crystal	symmetry	system	theory	substitutional energy [eV]
Sr2Pd2In3	C2/m	Cd substituting for In (4-fold site), 1 in 12	SevenNet-l3i5 (machine-learned potential)	0.2